Calculated properties

Compound	Space group	System	Method	Remark	Result	lab value
orthorhombic Ta2CoAgCu4	Pmm2, #25	superlattice with 1/1 periodicity	SevenNet-0 (machine-learned potential)	-	mean atomic volume 13.7 Å^3/atom	-
orthorhombic Sr2AlInBi4	Pmma, #51	superlattice with 2/2 periodicity	PBEsol	-	isotropic shear modulus μ (Hill approximation) 17.31 GPa; isotropic Young's modulus in the Voigt–Reuss–Hill (VRH) scheme 45.78 GPa; Hill-averaged Poisson ratio 0.322; isotropic aggregate VP 2.838 km s⁻¹; shear sound speed (polycrystalline) 1.453 km s⁻¹; elastic Debye temperature θD 157.4 K	-
tetragonal Gd2VAsO8	I-4m2, #119	superlattice with 1/1 periodicity	PBEsol	doubtful	reciprocal of the direction-averaged inverse hole effective mass 2.443 m_e	-
tetragonal Re2AlGaSi2	P4mm, #99	superlattice with 1/1 periodicity	PET-OMAD-S (machine-learned potential)	-	bulk modulus K 202 GPa	-
rhombohedral Ac2H2ClFI2	R3m, #160	superlattice with 2/2 periodicity	r2SCAN+D3(BJ)	-	mean atomic volume 25.7 Å^3/atom	-
D019 trititanium aluminide	-	-	HSE06	-	formation energy from the elements -0.30 eV per atom	formation enthalpy = -100.4 kJ/mol (300 K)
tetragonal SrCaGe2O6	P4/mmm, #123	superlattice with 1/1 periodicity	r²SCAN	-	electron band mass 0.21 m_e	-
tetragonal TaMnO2F4	P4/mmm, #123	superlattice with 1/1 periodicity	HSE06	-	calculated band gap 0.00 eV	-